| Crystal | Symmetry | System | Functional | Remark | Lowest zone-center optical phonon frequency (negative if imaginary) [cm^-1] |
|---|---|---|---|---|---|
| CoPt<sub>2</sub>Cu<sub>2</sub>Al | #42 | - | EAM (force field) | doubtful: it relaxed to a cell whose proportions differ from the given one's by over 8% | 27.92 |
| YLu<sub>2</sub>TaO<sub>7</sub> | #63 | - | MACE-MPA-0 (machine-learned potential) | - | -55.27 |
| Zr<sub>2</sub>PtPdGa<sub>2</sub> | #187 | - | SevenNet-l3i5 (machine-learned potential) | - | -34.43 |
| V<sub>5</sub>MnOs<sub>4</sub> | #123 | - | DFT (PBEsol) | - | 61.36 |
| Nb<sub>2</sub>Ag | #129 | - | DFT (PBEsol) | - | 73.91 |
| SrCaO4 | C2 | - | AM05 | - | 130.9 |
| C12H4N4S3 | Pna21 | at 1.5 GPa | r2SCAN+D3(BJ) | - | 26.70 |
| Cd5HgS5Se | Cm | - | Stillinger-Weber (force field) | - | 67.73 |
| ZrScRu | #47 | - | PET-OMat-S (machine-learned potential) | - | 80.54 |
| Mg<sub>3</sub>Cu<sub>4</sub>Sn | #139 | - | DFT (PBEsol) | - | 67.70 |
| C<sub>32</sub>H<sub>30</sub>O<sub>8</sub>S<sub>2</sub> | #2 | at 2 GPa | rVV10 | - | 45.12 |
| ZrAg<sub>6</sub>Al | #123 | - | HSE06 hybrid DFT | - | -44.77 |
| CdMg2S2Se | R3m | - | PET-OMAD-S (machine-learned potential) | - | 43.46 |
| Ca<sub>2</sub>BO<sub>3</sub>F | #167 | - | B3LYP | - | 24.36 |
| C<sub>42</sub>H<sub>24</sub>N<sub>16</sub>Se<sub>2</sub> | #2 | - | rVV10 | - | 29.77 |
| NiCuAl<sub>2</sub> | #44 | - | EAM (force field) | doubtful: it relaxed to a cell whose proportions differ from the given one's by over 8% | 99.06 |
| USn | #166 | +0.8% uniaxial strain along [0001] | DFT (PBEsol) | - | 58.69 |
| C<sub>12</sub>O<sub>12</sub>Ru<sub>4</sub>S<sub>4</sub> | #217 | - | r2SCAN+rVV10 | - | 70.65 |
| Ca<sub>3</sub>ZrTi<sub>2</sub>O<sub>9</sub> | #164 | - | SevenNet-l3i5 (machine-learned potential) | - | -183.3 |
| Cs2AgAuS2 | P-6m2 | - | PET-MAD-S 1.6 (machine-learned potential) | - | 20.15 |
| Li<sub>3</sub>ReH<sub>6</sub> | #225 | - | PET-OMat-S (machine-learned potential) | - | -417.6 |
| CaPb<sub>2</sub>Te<sub>3</sub> | #71 | - | DFT (PBEsol) | - | 38.29 |
| UCo<sub>2</sub>In | #225 | - | DFT (PBEsol) | - | -95.06 |
| CsKCdPb | #40 | - | r2SCAN meta-GGA | - | 31.87 |